Calculated properties

r2SCAN+rVV10 predicts that potassium tetrafluorobromate in I4/mcm has a magnetic moment of 0.00 Bohr magnetons per atom.
DFT (r2SCAN) gives BiRh2Sb in P-6m2 a magnetic moment of 0.00 Bohr magnetons per atom.
r2SCAN+rVV10 gives Cd2HgS3 in P3m1 a magnetic moment of 0.00 Bohr magnetons per atom.
DFT (r2SCAN) gives Sr2OCN2 in R-3m a magnetic moment of 0.00 Bohr magnetons per atom.
r2SCAN+rVV10 predicts that NbCs2Br6 in Fm-3m has a magnetic moment of 0.11 Bohr magnetons per atom.
DFT (r2SCAN) gives LaSi2 in P6/mmm a magnetic moment of 0.00 Bohr magnetons per atom.
r2SCAN+rVV10 gives Os2Ca2I in P6_3/mmc a magnetic moment of 0.00 Bohr magnetons per atom.
hybrid DFT (HSE06) gives magnesium indium selenide in R-3m a magnetic moment of 0.00 Bohr magnetons per atom.